{"formula": "Bi1 Ca1 Mg2 N1", "sg": "#123", "xc": "DFT (r2SCAN)", "reflectivity R(λ = 589 nm) [%]": 35.53, "refractive index at 589 nm": 3.725, "imaginary refractive index (589 nm)": 0.886, "refractive index at 193 nm": 1.324, "imaginary refractive index (193 nm)": 1.896}